Simulation summary

According to DFT (PBEsol), the band of the Si-O stretch of OH bonded to Mo and Si (mixed with the Si-O stretch of OH bonded to Si; one mode per cell) at the reacting site before the step O-H* + O-MoOCl3* → (O)2MoOCl2* + HCl (earlier: MoOCl4 binds at O-H and loses Cl as HCl) on amorphous SiO2 with 4.1 OH per nm² (1.5 nm² cell) (remark: not checked against measurements; one small patch, and a learned potential made the glass) has an infrared intensity I_⊥ (per cell, field perpendicular to the surface plane) of 30 km/mol.